{"formula": "BH₂N(C(CH₃)(NCH₃))(CH₃) on Ni(111)", "xc": "r²SCAN+rVV10//rev-vdW-DF2", "remark": "the same calculation in rev-vdW-DF2 missed its lab check on binding energies", "harmonic ΔG_ads at 200 °C, 10 Pa [eV]": -1.32, "harmonic ΔG_ads at 300 °C, 10 Pa [eV]": -1.00, "harmonic ΔG_ads at 400 °C, 10 Pa [eV]": -0.68}
{"formula": "InGaZnO₄ (amorphous, quench rate = 270 K/ps)", "case": "O atom (bonded to 3 In and 1 Zn; 2.88 Å from the defect) at an O vacancy (charge +2; the missing O was bonded to 1 In, 1 Ga and 1 Zn; nearest metals In at 2.6 Å, Zn at 2.7 Å, Zn at 2.8 Å, Ga at 2.9 Å and In at 3.1 Å)", "xc": "r²SCAN", "remark": "not checked against measurements; a learned potential made the glass; includes a lasting rearrangement of the glass; without the cell's charged background, about 0.2 eV higher per unit of positive charge; with the core hole its sign may differ", "O 1s BE shift (initial state only) vs. mean O BE of the defect-free film [eV]": 0.35, "initial-state chemical shift of the O 1s XPS binding energy from the same atom's defect-free value [eV]": 0.34}